Computed values

S/Mo(100) with 5.1 S atoms nm⁻² adsorbed on the originally clean surface, 0.79 nm² cell; r2SCAN+rVV10 (remark: from a provisional projection; r2SCAN+rVV10's magnetism here may be an artefact); avg. ICOHP (Mo–Mo back bonds, intact), before modification, surface Mo binding 2 added S: -2.18 eV; avg. ICOHP (Mo–Mo back bonds, intact), after modification, surface Mo bound to 2 added S: -1.68 eV